According to r2SCAN, Ag at the Σ3(110) twist GB in bcc Mo (substituting for Mo, 4.75 solute atoms per nm²) has a minimum Ag-Mo internuclear distance of 2.72 angstrom, a nearest-neighbor Ag-Ag distance (shortest) of 2.73 angstrom, a silver solute charge by Bader partitioning of -0.49 e and a grain boundary expansion relative to the clean boundary, measured along the boundary normal of 0.04 angstrom.